With PBEsol on rescaled r²SCAN geometries, we obtain for S trapped at a vacancy of Si in trinickel silicide (Ni3Si) (Pm-3m) (vacancy creation plus S insertion beside 12 Ni, H2S dissociating to supply S and give off H2, removed Si at the pure element's chemical potential) (remark: not checked against measurements) a solution energy (without zero-point energy) of 2.54 eV and a solution energy (with zero-point energy from r2SCAN) of 2.42 eV.
Calculations on a substitutional Ir atom (IrHf) in hafnium metal (Hf) (P63/mmc) with RPBE on r²SCAN geometries (remark: not checked against measurements) yield a solution energy (against bulk Ir) of -0.69 eV.
With RPBE on r²SCAN geometries, we obtain for an interstitial Ir atom (Ir_i) in titanium disilicide (TiSi2) (Cmcm) (remark: not checked against measurements) a solution energy (against bulk Ir) of 0.56 eV.
Calculations on Sb on C's site in Mo2C (Pbcn) with r2SCAN (remark: not checked against measurements) yield a solution energy (against bulk Sb and diamond) of 7.17 eV.
With HSE06 on r²SCAN geometries, we obtain for an extra Al atom in amorphous sp²-bonded BN (charge +3, Fermi level at mid-gap, mean over cells' lowest sites) (remark: not checked against measurements; the glass is a bond-switching model; the glass settled further in some cells; charge or spin leaves the guest in some cells; an electronic state is unsure) a solution energy (against a free Al atom) of -2.57 eV.
With r2SCAN, we obtain for a Bi substitutional on N (BiN) in niobium(III) nitride (NbN) (P-6m2) (chemical potentials bounded by the elemental phases or spontaneous vacancy formation, competing compounds not considered) (remark: not checked against measurements) a solution energy (Nb-rich, Bi from bulk Bi) of 10.13 eV and a solution energy (N-rich, Bi from bulk Bi) of 12.79 eV.
With r2SCAN, we obtain for V on Sc's site in ScAl (Pm-3m) (rich limits set by the pure elements or spontaneous vacancies, ignoring other compounds) (remark: not checked against measurements) a solution energy (Sc-rich, V from bulk V) of 1.20 eV and a solution energy (Al-rich, V from bulk V) of 0.21 eV.
Calculations on a K substitutional on Nb (KNb) in niobium diboride (NbB2) (P6/mmm) with optB86b-vdW on r²SCAN geometries (remark: not checked against measurements) yield a solution energy (against bulk K and bulk Nb) of 4.98 eV.